According to BLYP, La2ZnSn (Pmm2) has a DOS within ~0.2 eV of EF of 0.725 states/eV per atom and a mean carrier speed at the Fermi energy of 2.799 10⁵ m/s. At the HSE06 level, ZnCu3 (Fm-3m) shows a DOS within ~0.2 eV of EF of 0.241 states/eV per atom and a mean carrier speed at the Fermi energy of 14.34 10⁵ m/s. According to HSE12s, Zr4N (Cmmm) has a DOS within ~0.2 eV of EF of 0.370 states/eV per atom. According to LDA, Al2Sc2Zr (I4/mmm) has a DOS within ~0.2 eV of EF of 0.963 states/eV per atom. According to rSCAN, CaLaIr (I4mm) (remark: doubtful) has a DOS within ~0.2 eV of EF of 0.631 states/eV per atom and a mean carrier speed at the Fermi energy of 2.404 10⁵ m/s. At the LDA level, ZrPt2S2Se4 (P3m1) shows a DOS within ~0.2 eV of EF of 0.160 states/eV per atom. At the PBEsol level, TaWZr2C4 (P2/m) (same cell size and shape as TaWV2C4) shows a DOS within ~0.2 eV of EF of 0.273 states/eV per atom. According to LDA, ordered MoGe0.5Si1.5 (C2) (same cell size and shape as Ti2GeSi3) has a DOS within ~0.2 eV of EF of 0.147 states/eV per atom.